Calculated properties

Task: estimate the WC result for H₆MgTl₂Zn in Fm3̄m.
Answer: CBM effective mass 0.24 m_e

Task: estimate the DFT-PBE result for AgAu₄La₂Pb in R3̄m (biaxial ε∥ = -3%, (101̄0) plane).
Answer: lattice constant a 5.312 Å, lattice parameter c 24.48 Å, calculated density 12.03 g/cm^3, mean NN distance 2.990 Å, shortest Ag–X distance (X in the first shell) 2.931 Å and longest center-to-vertex distance in the Ag coordination polyhedron 3.545 Å

Task: estimate the rigid-ion Morse (force field) result for O₄SiTi in Cmmm ((001) plane strained biaxially by +1.6%, remaining dimensions unchanged).
Answer: strain-induced change in total energy 8.212 meV atom⁻¹ and ⟨σ∥⟩ (tension positive) 8.334 GPa

Q: What does HSE06@PBE give for KLiO₆Ta₂ in R3 (under an applied pressure of 3 GPa)?
A: The calculated band-gap energy is 4.8 eV.